DFT results

| Compound | Case | Theory | Remark | Result |
|---|---|---|---|---|
| bare Cu(100) | ordered monolayer of C6H6O (R-OH → RO* + ½ H2, R = phenyl), 4.51 molecules per nm², 2 per cell | rev-vdW-DF2 | not checked against measurements | average reaction energy per adsorbate (uncoated surface and gas as reference, negative = favourable) -0.75 eV; energy change per unit area on reaction of the gas with the uncoated surface (negative if energy is released) -3.4 eV/nm²; bare-surface work function Φ_0 4.81 eV |
| Ru(0001) (clean surface) | ordered monolayer of the thiol C18H38S (R-SH → RS* + ½ H2, R = octadecyl), coverage 4.54 molecules nm⁻², 2 per surface cell | BEEF-vdW on rev-vdW-DF2 geometries | not checked against measurements | average reaction energy per adsorbate (uncoated surface and gas as reference, negative = favourable) -2.96 eV; bare-surface work function Φ_0 5.23 eV |
| bare Pt(111) | ordered monolayer of the phosphonic acid C10H6F17O3P (R-PO(OH)2 → RPO3H* + ½ H2, R = 1H,1H,2H,2H-perfluorodecyl), 3.75 molecules per nm², 1 per cell | optB88-vdW on rev-vdW-DF2 geometries | not checked against measurements | average reaction energy per adsorbate (uncoated surface and gas as reference, negative = favourable) -2.04 eV |
| bare θ-TaN(0001), Ta termination | ordered monolayer of the phosphonic acid C4H11O3P (R-PO(OH)2 → RPO3H* + ½ H2, R = butyl), coverage 4.48 molecules nm⁻², 1 per surface cell | optB88-vdW on rev-vdW-DF2 geometries | not checked against measurements; the uncoated surface has a lower, rebuilt form | average reaction energy per adsorbate (uncoated surface and gas as reference, negative = favourable) -3.61 eV |
| bare rutile TiO2(110) | ordered monolayer of the phosphonic acid C11H23O3P (R-PO(OH)2 → RPO3H* + H*, R = undec-10-enyl, H* on a surface anion), 2.61 molecules per nm², 1 per cell | optB88-vdW on rev-vdW-DF2 geometries | not checked against measurements; sensitive to the slab's thickness | average reaction energy per adsorbate (uncoated surface and gas as reference, negative = favourable) -3.87 eV |
| bare RuAl(110) | ordered monolayer of the phosphonic acid C2H7O3P (R-PO(OH)2 → RPO3H* + ½ H2, R = ethyl), 3.99 molecules per nm², 1 per cell | rev-vdW-DF2 | not checked against measurements; r2SCAN+rVV10's magnetism here may be an artefact | average reaction energy per adsorbate (uncoated surface and gas as reference, negative = favourable) -2.09 eV; energy change per unit area on reaction of the gas with the uncoated surface (negative if energy is released) -8.3 eV/nm²; bare-surface work function Φ_0 4.95 eV |
| bare w-ZnO(101̄0) | ordered monolayer of the thiol C11H22S (R-SH → RS* + H*, R = undec-10-enyl, H* on a surface anion), coverage 2.98 molecules nm⁻², 1 per surface cell | BEEF-vdW on rev-vdW-DF2 geometries | not checked against measurements | average reaction energy per adsorbate (uncoated surface and gas as reference, negative = favourable) -2.28 eV |
| bare AlN(10-10) | ordered monolayer of the carboxylic acid C7H6O2 (R-COOH → RCOO* + H*, R = phenyl, H* on a surface anion), 4.32 molecules per nm², 2 per cell | BEEF-vdW on rev-vdW-DF2 geometries | not checked against measurements | average reaction energy per adsorbate (uncoated surface and gas as reference, negative = favourable) -4.10 eV |